- Li2CdGeS4 (space group Pmn21): G0W0@r2SCAN G0W0 quasiparticle lifetime of electrons 15 eV above the conduction band minimum 0.75 fs
- lithium magnesium germanate (space group Pmn2₁): G0W0@r2SCAN G0W0 quasiparticle lifetime of electrons 15 eV above the conduction band minimum 6.26 fs